Task: estimate the r2SCAN meta-GGA result for URh2Si2 (P4/nmm).
Answer: maximum local moment m_max 2.23 μB, magnetization 0.00 T, absolute spin polarisation at the Fermi level 0.0 % and lowest energy among non-FM spin configurations, referenced to FM -44 meV per magnetic atom
Experimentally, URh2Si2 (ThCr2Si2 type, I4/mmm) has an ordered moment of 2 μB (for U).